DFT results

When PbTi2O6 (Pbcn) is calculated with r²SCAN+rVV10, the bulk modulus is 191 GPa.
When AlPoI (Pmn21) is calculated with r²SCAN+rVV10, the bulk modulus is 17 GPa.
When the barium gallium oxide Ba32Ga12O (P1, triclinic) is calculated with r²SCAN+rVV10, the bulk modulus is 14 GPa.
When Ac3GeS2 (Pmma, orthorhombic) is calculated with DFT-r2SCAN, the bulk modulus is 64 GPa.
When Cr3N4 (P-3m1) is calculated with DFT-r2SCAN, the bulk modulus is 236 GPa.
When intermetallic Sr8Pd (Fm-3m, cubic) is calculated with DFT-PBEsol, the bulk modulus is 14 GPa.
When Bi2Cd3OF10 (R-3m) is calculated with r²SCAN+rVV10, the bulk modulus is 96 GPa.
When intermetallic NiCuZn2 (P4/mmm, tetragonal) is calculated with DFT-r2SCAN, the bulk modulus is 149 GPa.